glassy (ZnO)₀.₆₇₅(Ga₂O₃)₀.₁₆₆(Al₂O₃)₀.₀₇₉(In₂O₃)₀.₀₇₉
functional: r²SCAN+rVV10
remark: a learned potential made the glass
density ρ: 5.328 g/cm3
E-modulus: 100.032 GPa
avg. CN of cations: 4.461
average bond distance: 1.966 Å
energy of formation: -1.924 eV per atom

glassy (Al₂O₃)₀.₃₅₃(SiO₂)₀.₅₂₉(P₂O₅)₀.₁₁₈
functional: r²SCAN+rVV10
remark: a learned potential made the glass
optical dielectric constant: 2.35
total static dielectric constant: 5.15